Simulation summary

Within r2SCAN+rVV10, (H3O)Na3(UO2)2(SeO3)4·H2O (P-1) is found to have a hole mass (at 18° from a) of 5.2 m_e, a hole mass (at 25° from the normal to the ac plane) of 12 m_e and a hole mass (at 22° from [10−1]) of 14 m_e.
Within r2SCAN meta-GGA, MoFe2Ni (P4/mmm) is found to have a mean Bader charge (Mo) of 0.51 e, a mean Bader charge (Fe) of -0.02 e and a mean Bader charge (Ni) of -0.47 e.
ZrFeKSe3 (P2_1/m) was studied in HSE06 hybrid DFT, where its computed band gap equals 0.87 eV.
Within r2SCAN+U+rVV10, MnCd3Cl8 (R-3m) is found to have a distance to the next valence band of its spin of 0.11 eV.
Cr3W2V (P4/mmm) was studied in r2SCAN meta-GGA, where its log moment slope with log volume equals 6.10 and its hydrostatic bulk modulus equals 228 GPa.
SnBa4SbO (Cmcm) was studied in r2SCAN+rVV10, where its electrons per atom (filled shells, Sb 5s) equals 1.8, its band centre from the Fermi level (filled shells, Sb 5s) equals -7.99 eV, its electrons per atom (filled shells, Sb 5p) equals 4.8, its band centre from the Fermi level (filled shells, Sb 5p) equals -1.19 eV, its electrons per atom (filled shells, O 2p) equals 5.3 and its band centre from the Fermi level (filled shells, O 2p) equals -2.90 eV.
MnCu2Tl2Te4 (C2/m) was studied in r2SCAN+rVV10, where its field gradient Vzz (Tl) equals -4.05 ×10²¹ V/m², its field gradient's asymmetry (Tl) equals 0.90, its field gradient Vzz (Cu) equals 1.32 ×10²¹ V/m², its field gradient's asymmetry (Cu) equals 0.86, its quadrupole coupling size (Cu) equals 7.04 MHz and its highest NQR line (Cu) equals 3.93 MHz.
C19H15NO2S (P-1) was studied in r2SCAN+rVV10, where its computed least direct gap equals 2.32 eV.
CeLa3Rb4Se8 (R-3m) was studied in r2SCAN+rVV10, where its log moment slope with log volume equals 0.06 and its hydrostatic bulk modulus equals 36.4 GPa.
Within r2SCAN+U+rVV10, TiIn2SrF8 (P2/m) is found to have a mean Bader basin volume (Sr) of 17.7 Å³, a mean Bader basin volume (In) of 28.3 Å³, a mean Bader basin volume (Ti) of 6.5 Å³ and a mean Bader basin volume (F) of 15.1 Å³.
Y3IrO6 (R-3) was studied in GW (G₀W₀@r2SCAN), where its computed band gap equals 4.05 eV.
LiTlB2F8 (R-3) was studied in r2SCAN meta-GGA, where its electron density of states mass equals 1.1 m_e, its effective density of conduction states at 300 K equals 2.7e+19 per cm³, its distance to the next conduction band equals 1.70 eV, its hole mass equals 6.0 m_e, its hole density of states mass equals 15 m_e and its effective density of valence states at 300 K equals 1.4e+21 per cm³.
Within r2SCAN+U, BaNiF5 (P212121) is found to have a nearest neighbours (Ni–F) of 1.79 Å and a nearest neighbours (Ba–F) of 2.64 Å.
Within r2SCAN meta-GGA, La2PdCu3Sb4 (P-4m2) is found to have a field gradient Vzz (La) of -1.92 ×10²¹ V/m², a field gradient's asymmetry (La) of 0.90, a quadrupole coupling size (La) of 9.55 MHz, a highest NQR line (La) of 1.87 MHz, a field gradient Vzz (Pd) of -1.55 ×10²¹ V/m² and a field gradient's asymmetry (Pd) of 0.00.
NbMnCl6 (C2/c) was studied in r2SCAN+U+rVV10, where its energy of formation equals -1.53 eV/atom.
Within r2SCAN meta-GGA, CuPt3Sc4 (Pm) is found to have a mean Bader charge (Sc) of 1.62 e, a mean Bader charge (Pt) of -1.85 e and a mean Bader charge (Cu) of -0.92 e.